Calculated properties

r2SCAN predicts that a Ga dangling bond (backed by three N) with added F near the interface of Al2SiO5 on GaN(0001) (0.8 Å into the GaN from interface 1, the Ga face, (0001), of GaN against Al2SiO5) (remark: one site in one model; the site was built around H, so may be tight; a lower structure may be missing; the passivant also bonds to other atoms; not checked against measurements) has an Eb(F) at constant q = 0 (vs. free F atom, Eb > 0 means bound) of 5.56 eV, a F binding energy Eb (free-atom reference, EF at the GaN VBM, positive = bound) of 3.32 eV, an energy released on binding a free F atom with the Fermi level in the middle of the GaN band gap of 4.50 eV and an energy released on binding a free F atom with the Fermi level at the bottom of the GaN conduction band of 5.56 eV.
r2SCAN-D4//ωB97X-D3(BJ) predicts that the gas-phase dissociative ionization e⁻ + AlMe3(OMe2) → AlMe3⁺ + Me2O + 2 e⁻ (remark: not checked against measurements) has a 0 K thermochemical threshold energy of 9.50 eV.
LAK on r2SCAN geometries gives an O atom (bonded to 4 In at 2.11 to 2.39 Å) in In-Ga-Zn oxide (amorphous, 2:2:1 metal atomic ratio) (melt-quench model no. 3, without defects) (remark: such values missed their lab check; a learned potential made the glass) a ¹⁷O quadrupole coupling constant (C_Q) of -2.00 MHz.
HSE06 gives interstitial Si in 2H-MoS2 (P63/mmc) (remark: a lower state may be missing; this method missed its lab check) a charge-state transition level (+2/+1) referenced to the VBM of 0.82 eV, a charge-state transition level (+2/+1) under the CBM of 0.63 eV, a charge-state transition level (+1/-2) referenced to the VBM of 1.03 eV and a charge-state transition level (+1/-2) under the CBM of 0.41 eV.
HISS predicts that a Bi_{Si} center in beta-trisilicon tetranitride (net spin moment: 1 μB for charge -2, 0 μB for charge -3) (remark: it has rearranged away from the named sites; such values missed their lab check) has an E_rel (q = -2, from the q = -3 geometry) of 1.50 eV and an E_rel (q = -3, from the q = -2 geometry) of 0.99 eV.
ωB97M-V/SMD//B3LYP-D4 with no outer waters predicts that the aqueous half-reaction [CrO2F3(OH)]²⁻ + 3 H⁺ + 3 e⁻ ⇌ [CrF3(OH)2(H2O)]²⁻ (remark: this method missed its lab check; the method's mean absolute error on like measurements is 0.49 V) has a standard reduction potential vs. SHE of 1.83 V.
HSE06 on r2SCAN+rVV10 geometries gives P21/c Hf₀.₅Zr₀.₅O₂ with 12.5% of the cations replaced by Ga and 12.5% by Ta (relaxed lattice parameters and positions (zero stress), one Hf₁₂Zr₁₂Ga₄Ta₄O₆₄ SQS, no configurational averaging) (remark: not checked against measurements) a calculated band gap Eg (counting any defect levels) of 4.92 eV.
r2SCAN+rVV10 gives a pseudomorphic Pd overlayer on Os(0001) (remark: this method missed its lab check on wetting) an energy released per atom on forming the first monolayer from free gas-phase atoms (positive if exothermic) of 5.00 eV and an energy per atom to bury the first monolayer beneath the top substrate layer of 1.27 eV.
ωB97M-V//ωB97X-D3(BJ) predicts that the gas-phase dissociative electron attachment e⁻ + IrS2 → IrS⁻ + S (remark: not checked against measurements; spin-contaminated) has a 0 K thermochemical threshold energy of 1.94 eV.
r2SCAN+rVV10 gives a vacuum-separated ZrO₂ (001) slab containing 12 cation planes and constructed from the tetragonal structure (space group P42/nmc) (indexed with a = 3.6 Å, b = 3.6 Å, c = 5.2 Å, no adsorbates) (remark: not checked against measurements) a mean QTAIM charge of the cations in cation plane 1 from the surface (top and bottom averaged) of 2.60 e, a mean QTAIM charge of the cations in cation plane 2 from the surface (top and bottom averaged) of 2.67 e, a mean QTAIM charge of the cations in cation plane 3 from the surface (top and bottom averaged) of 2.68 e, a mean QTAIM charge of the cations in cation plane 4 from the surface (top and bottom averaged) of 2.68 e, a mean QTAIM charge of the cations in cation plane 5 from the surface (top and bottom averaged) of 2.68 e and a mean QTAIM charge of the cations in cation plane 6 from the surface (top and bottom averaged) of 2.68 e.
transition-state theory on ωB97M-V//r2SCAN+rVV10 gives bis(ethylcyclopentadienyl)ruthenium adsorbed on a full inhibitor layer of 3-hexyne (bound by hexyne + H* → C6H11*; 2.5 per nm²), less one molecule per cell, on amorphous HfO₂ surface bearing 6.7 OH groups per nm² (in-plane cell area 1.19 nm²) (remark: not checked against measurements; crowded by its periodic images; one patch of a glass that a learned potential made; with estimated vibrations) a molecular desorption activation energy from the local Arrhenius slope at 250 °C of 1.05 eV, a log10 of the molecular desorption rate constant in s⁻¹ at 150 °C of 5.7, a log10 of the molecular desorption rate constant in s⁻¹ at 250 °C of 8.1 and a log10 of the molecular desorption rate constant in s⁻¹ at 350 °C of 9.7.
RPBE//rev-vdW-DF2 predicts that COH* ⟶ CO* + H* at the Ni-terminated (100) facet of δ-phase Ni₂Si (lattice constants b < a < c) has an Ea from the adsorbed reactant of 0.53 eV.
scalar-relativistic r2SCAN gives the Sn + Lu system (two neutral atoms in free space) (lowest state found, a positive value means Lu is the positive end of the dipole) a permanent dipole moment (PDM) at R = 0.4 Å of 0.86 D, a permanent dipole moment (PDM) at R = 0.45 Å of 0.55 D, a permanent dipole moment (PDM) at R = 0.5 Å of 2.33 D, a permanent dipole moment (PDM) at R = 0.6 Å of 4.61 D, a permanent dipole moment (PDM) at R = 0.7 Å of 4.55 D and a permanent dipole moment (PDM) at R = 0.8 Å of 5.19 D.
rev-vdW-DF2 gives the reaction cyclo[CCCHCHCH]* → CCHCHCHC* on Al/Co-terminated CoAl(110) a TS bond distance of the cleaving C–C bond of 2.10 angstrom, a magnitude of the imaginary frequency at the transition state in the rigid-slab approximation of 283 cm⁻¹, a Bader charge on the adsorbate in the transition state (net) of -1.61 e and a ZPE(TS) − ZPE(reactant state) of -0.05 eV.
PBEsol on r2SCAN+rVV10 geometries predicts that a free-standing (-111) film of 5 cation layers cut from monoclinic (P21/c) Hf0.5Zr0.5O2 (Hf and Zr in alternate planes, with 4 HF taken up on each face per 44 Å² cell) (remark: not checked against measurements; sensitive to the arrangement of H) has an absolute vacuum-level difference between the two surfaces of 0.10 eV.
PBEsol predicts that monoclinic (P21/c) ZrO2 with Al on 3.12% of the cation sites, Y on 3.12% of the cation sites and compensating vacancies on 1.56% of the O sites (stress-free, one quasi-random Zr30AlYO63 cell) (remark: not checked against measurements) has a mean optical dielectric constant of 5.21.
PBEsol on r2SCAN geometries predicts that N on O's site (1.7 Å into the monoclinic HfO2(010) from the electrode's outer plane; nearest its centre are N at 0.0 Å, W at 2.0 Å and W at 2.1 Å) in a stack of monoclinic HfO₂(010) film with W(110) top and bottom electrodes and 5.6 × 10¹⁴ cm⁻² of extra oxygen (remark: atoms' shifts narrowly missed their lab check; one small model of the interface) has an initial-state contribution to the defect-induced W 4f binding-energy shift of an atom 2.0 Å from the defect's center of 0.00 eV, an initial-state contribution to the defect-induced W 4f binding-energy shift of an atom 2.1 Å from the defect's center of 0.05 eV, an initial-state ΔBE(Hf 4f) due to the defect (avg. of 2 atoms, 2.1 Å from defect center) of -0.19 eV, an initial-state ΔBE(O 1s) due to the defect (avg. of 2 atoms, 2.7 Å from defect center) of 0.00 eV, an initial-state contribution to the defect-induced O 1s binding-energy shift of an atom 2.8 Å from the defect's center of -0.08 eV and an initial-state O 1s binding-energy shift caused by the defect (mean over 2 atoms 2.9 Å from the defect's centre, the 3rd highest in value of 3 sorts there) of -0.06 eV.
r2SCAN on HSE06 geometries predicts that the Li_{Zn}–N_{O} center in indium gallium zinc oxide (InGaZnO₄) (P2/m) (Ga and Zn ordered in rows, charge +1, spin 1/2, on the O site with 2 Ga and 2 Zn at a mean 2.03 Å, about C1 symmetry, nucleus: Ga with 4 O at 1.87 to 2.06 Å and 1 N at 2.10 Å, 2.1 Å from the atom with the most spin) (remark: this charge is never the stable one) has a ⁶⁹Ga quadrupolar coupling constant CQ of 18.5 MHz and a N↑ − N↓ in the atom's Voronoi cell of 0.010 electrons.
HSE06 predicts that Ce-doped polar orthorhombic Hf₀.₅Zr₀.₅O₂ (Pca2₁) with Ce on 18.8% of cation sites (relaxed lattice parameters and positions (zero stress), one Hf₁₃Zr₁₃Ce₆O₆₄ SQS, no configurational averaging) (remark: not checked against measurements) has a mean optical dielectric constant of 4.75.
rev-vdW-DF2 gives solid Mo2Cl10 (molecular crystal, space group P-1, 1 formula unit per primitive cell) (remark: this method missed its lab check on differences between like compounds; melting and decomposition are ignored; the crystal has an imaginary mode; the crystal's vibrations may need more k-points; the crystal's electronic state is unsure; this functional's sublimation energies depend on the pseudopotentials) a log10 of the vapor pressure in Pa at 25 °C of -2.0, a log10 of the vapor pressure in Pa at 75 °C of 0.5, a log10 of the vapor pressure in Pa at 125 °C of 2.3, a log10 of the vapor pressure in Pa at 175 °C of 3.6 and a T_sub at a vapor pressure of 1 Torr of 394 K.
r2SCAN on PBEsol geometries predicts that antisite disorder in Ni5Al3 (Cmmm) (long-range order parameter 0.76, where 1 is ordered and 0 random) (remark: a cell changed shape, which a film might not allow) has an electronic density of states at the Fermi energy, N(EF) of 0.52 states/(eV atom) and an energy per atom relative to the perfect crystal of 0.091 eV atom⁻¹.
rev-vdW-DF2//r2SCAN+rVV10 gives the etch step (*Ge)2SiF2 → the surface without it + SiF2(g) (SiF2 leaving; once the site has reacted with 1 F2; Ge in place of three of the site's Si neighbours) on Si(100)-(2×1):F with one F on each dimer atom (1.18 nm² slab cell) (remark: not checked against measurements) a reaction energy with the adsorbed products as the final state of 1.88 eV.
PBEsol on r2SCAN geometries gives a Cu_{N} center in tungsten mononitride (WN) (Pm3̄m) (remark: not checked against measurements) a Cu impurity formation energy, referenced to bulk Cu and N₂ of 3.44 eV.
B2GP-PLYP-D3(BJ)//ωB97X-D3(BJ) gives the ionizing collision of an electron with a free SiFClBr₂ molecule producing SiFBr₂ + Cl⁺ + 2e (remark: not checked against measurements) a 0 K thermochemical threshold energy of 17.49 eV.